Simulation summary

We ran r2SCAN+rVV10 on a neutral Ge vacancy in YMnGe [Pnma] (24-atom cell) and found that its mean density of states in a window of roughly ±0.4 eV centred on EF is 0.672 states/eV per atom, its spin polarisation of the electronic states near the Fermi level is -0.47 %, its total spin magnetic moment of the cell is 0.105 μ_B and its maximum local spin moment is 4.058 μ_B.
We ran SG4 on Cd2SnPbAs2Sb2 [P1] and found that its mean density of states in a window of roughly ±0.4 eV centred on EF is 0.127 states/eV per atom and its enthalpy of mixing ΔH_mix from the Cc end members CdSnAsSb and CdPbAsSb is 0.118 meV/atom.
When rhenium-site bismuth (BiRe) (next to 4 S and 2 Se) in orthorhombic ReMoS3Se [Pmm2] (1 of 4 replaced) is calculated with HISS, the mean density of states in a window of roughly ±0.4 eV centred on EF is 0.181 states/eV per atom.
We ran r2SCAN meta-GGA on a neutral gallium vacancy (VGa) (3-fold site) in tetragonal Ga6Sr [P4/mmm] (cell size N_atoms = 28) and found that its mean density of states in a window of roughly ±0.4 eV centred on EF is 0.278 states/eV per atom.
We ran r2SCAN+SOC on Sn substituting for Bi in CaCuBi [P4/nmm] (1 in 8) and found that its mean density of states in a window of roughly ±0.4 eV centred on EF is 0.155 states/eV per atom.
When a neutral magnesium vacancy (VMg) in tetragonal Cu6MgSi2 [P4/mmm] (cell size N_atoms = 36) is calculated with rev-vdW-DF2, the mean density of states in a window of roughly ±0.4 eV centred on EF is 0.304 states/eV per atom.
When Fe10B4GaGe [I422] is calculated with r2SCAN meta-GGA, the mean density of states in a window of roughly ±0.4 eV centred on EF is 0.503 states/eV per atom, the spin polarisation of the electronic states near the Fermi level is -38.37 %, the maximum local spin moment is 2.628 μ_B and the enthalpy of mixing ΔH_mix from the I4/mcm end members Fe5B2Ga and Fe5B2Ge is -1.517 meV/atom.
When a neutral Si-on-Ge antisite (site 3 of 5) in Sn4SiGe5 [Cm] (30-atom cell) is calculated with DFT (PBEsol), the mean density of states in a window of roughly ±0.4 eV centred on EF is 0.100 states/eV per atom.
When neutral antisite aluminum on the manganese sublattice (AlMn) in tetragonal Al8Mn4Sc [I4/mmm] (cell size N_atoms = 26) is calculated with DFT-LDA, the mean density of states in a window of roughly ±0.4 eV centred on EF is 0.613 states/eV per atom.
We ran BEEF-vdW on Bi substituting for Hf (3-fold site) in Sc2Hf3N4 [P-3m1] (1 in 12) and found that its mean density of states in a window of roughly ±0.4 eV centred on EF is 0.279 states/eV per atom.
We ran vdW-DF on zirconium-site scandium (ScZr) in monoclinic Al5Ni2Zr [C2/m] (1 of 4 replaced) and found that its mean density of states in a window of roughly ±0.4 eV centred on EF is 0.332 states/eV per atom.
When a neutral interstitial carbon atom (C_{i}) in tetragonal RhIr2Nb [P4/mmm] (cell size N_atoms = 32) is calculated with HISS, the mean density of states in a window of roughly ±0.4 eV centred on EF is 0.310 states/eV per atom.